{"formula": "Mo5W2", "sg": "I4/mmm", "case": "(101) facet, 9.3 Å thick layer", "xc": "r2SCAN meta-GGA", "electron work function [eV]": 3.85}